Calculated properties

Task: estimate the r²SCAN result for Pt$_{2}$Mo$_{3}$W$_{3}$ (P$\bar{4}$m2).
Answer: lattice constant a 3.962 Å and lattice constant c 7.917 Å

Q: What does r²SCAN give for B-site Ge in SrB$_{2}$PtO$_{6}$ (R$\bar{3}$) (12.5% Ge)?
A: The lattice constant a is 4.918 Å, the lattice constant c is 16.95 Å, the mean distance from the doped site to its 3 nearest neighbours is 1.780 Å and the change in volume per atom is 2.644 %.

Task: estimate the PBEsol result for Au$_{3}$GeSb (P$\bar{1}$).
Answer: lattice constant a 4.454 Å, lattice constant b 6.771 Å, lattice constant c 7.589 Å, density 12.41 g/cm³, mean distance to the nearest neighbour 2.635 Å and shortest distance between two atoms 2.525 Å

Q: What does r²SCAN give for Sc-site Ta in Zn$_{4}$NiSc (Pmma) (1 in 4)?
A: The lattice constant a is 6.685 Å, the lattice constant b is 4.020 Å, the lattice constant c is 6.545 Å, the mean distance from the doped site to its nearest neighbour is 2.404 Å and the change in volume per atom is -2.280 %.

Task: estimate the r2SCAN+D3(BJ) result for a substitutional chromium impurity at the vanadium site in VWS4 (No. 164) (1/6 substitution).
Answer: lattice constant a 3.164 Å, lattice constant c 24.38 Å, mean distance from the doped site to its 6 nearest neighbours 2.345 Å and change in volume per atom -0.452 %

Q: What does r²SCAN give for N-site C (4-fold site) in TaLaN$_{2}$O (Pmc2$_{1}$) (1 in 16)?
A: The lattice constant a is 8.194 Å, the lattice constant b is 5.707 Å, the lattice constant c is 5.728 Å, the mean distance from the doped site to its 2 nearest neighbours is 2.117 Å and the change in volume per atom is 0.486 %.

Task: estimate the PBEsol result for GaInPSb (P3m1).
Answer: lattice constant a 4.199 Å and lattice constant c 7.067 Å

Q: What does r²SCAN give for Pt-site Co in PtSr$_{2}$H$_{4}$ (I4/mmm) (1 in 5)?
A: The lattice constant a is 3.816 Å, the lattice constant c is 14.12 Å, the mean distance from the doped site to its 2 nearest neighbours is 1.572 Å and the change in volume per atom is 0.020 %.

Q: What does r²SCAN give for SnInSb$_{2}$ (R$\bar{3}$m)?
A: The lattice constant a is 4.326 Å and the lattice constant c is 21.14 Å.

Q: What does r²SCAN give for Al$_{5}$Ba$_{5}$P (P$\bar{6}$m2)?
A: The lattice constant a is 5.948 Å and the lattice constant c is 11.01 Å.

Q: What does r²SCAN give for As-site Sb in PdBaAsO$_{5}$ (C2/c) (1 in 4)?
A: The lattice constant a is 7.590 Å, the lattice constant b is 9.716 Å, the lattice constant c is 7.008 Å, the mean distance from the doped site to its 4 nearest neighbours is 1.885 Å and the change in volume per atom is 1.286 %.

Task: estimate the r²SCAN result for Al7As6Sb (R3m).
Answer: lattice constant a 4.064 Å and lattice constant c 69.78 Å

Task: estimate the r²SCAN result for Si substituting for N (6-fold site) in Mg3BN3 (P4/mmm) (1 in 24).
Answer: lattice constant a 3.126 Å, lattice constant c 7.965 Å, mean distance from the doped site to its 6 nearest neighbours 2.423 Å and change in volume per atom 4.278 %

Q: What does r²SCAN give for Sn$_{2}$AgSb$_{3}$ (Cc)?
A: The lattice constant a is 7.930 Å, the lattice constant b is 13.79 Å and the lattice constant c is 7.939 Å.

Q: What does r2SCAN+D3(BJ) give for BeSe (P4/nmm)?
A: The lattice constant a is 3.621 Å and the lattice constant c is 5.621 Å.

Q: What does r²SCAN give for Mg$_{5}$CaAs$_{4}$ (P$\bar{3}$m1)?
A: The lattice constant a is 4.304 Å and the lattice constant c is 13.85 Å.